Computed values

Crystal & Symmetry & System & Functional & Result \\
\hline
(100)-oriented CoSiSr surface & P4/nmm, tetragonal & 3.9 Å film & HSE06 & D(E) averaged from about 0.2 eV below to about 0.2 eV above E_F 0.436 states/eV per atom \\
CdZnSeTe & I212121 & neutral Te vacancy (site 1 of 2), 32-atom cell & HSE06 & avg. 1NN radial relaxation around the defect (+ outward, − inward) -0.245 angstrom; greatest distance moved by any host atom 0.868 angstrom \\